First-principles data

ordered Ba0.25Sr0.75NiSi [I4mm] / DFT-LDA / calculated electronic band gap: 0.00 eV